Simulation summary

| compound | space group | system | method | centre-to-centre vertical distance between the film's highest and lowest atoms other than hydrogen [Å] | d_min (non-H atoms only) [Å] |
|---|---|---|---|---|---|
| diamond-cubic germanium | Fd-3m | (001) surface plane, d_slab = 10.0 Å, hydrogen termination | DFT-PBEsol | 8.430 | 2.442 |
| diamond cubic elemental silicon | - | (111) surface plane, d_slab = 15.7 Å, hydrogen termination | DFT-r2SCAN | 13.31 | 2.351 |
| Si2GeSn | P3m1 | (11-20) surface plane, d_slab = 4.1 Å, hydrogen termination | DFT-r2SCAN | 2.098 | 2.350 |
| SnSiGe2 | R3m | (11-20) surface plane, d_slab = 4.2 Å, hydrogen termination | DFT-PBE | 2.172 | 2.412 |
| GeSi3 | Imm2 | (010) surface plane, d_slab = 6.4 Å, hydrogen termination | DFT-PBEsol | 3.946 | 2.338 |
| GeSi5 | P3m1 | (11-20) surface plane, d_slab = 3.9 Å, hydrogen termination | DFT-PBEsol | 1.954 | 2.340 |
| wurtzite SiGe | P6_3mc | (11-20) surface plane, d_slab = 5.8 Å, hydrogen termination | DFT-PBEsol | 3.862 | 2.389 |
| SnSi5 | P3m1 | (11-20) surface, 7.9 Å film, hydrogen-capped | DFT-r2SCAN | 6.363 | 2.343 |
| Si5C | I-4m2 | (100) surface plane, d_slab = 7.1 Å, hydrogen termination | DFT-PBEsol | 5.618 | 1.904 |
| SnGeSi4 | Imm2 | (010) surface plane, d_slab = 12.0 Å, hydrogen termination | DFT-r2SCAN | 10.22 | 2.355 |
| SnGe2 | P-3m1 | (10-11) surface plane, d_slab = 10.3 Å, hydrogen termination | DFT-PBEsol | 7.929 | 2.452 |
| Ge2Si3 | C2/m | (001) surface plane, d_slab = 5.4 Å, hydrogen termination | DFT-r2SCAN | 4.997 | 2.347 |